Simulation summary

formula	system	method	remark	Bader charge of Ge (ground state) [e]	change in the Bader charge of Ge (from the perfect crystal) [e]
diamond-cubic germanium	substitutional Pd atom, at the measured lattice, charge 0, atom: Ge with 1 Pd at 2.41 Å and 3 Ge at 2.45 to 2.48 Å, 2.4 Å from the defect	r2SCAN	the ground state's spin is unsure	0.18	0.18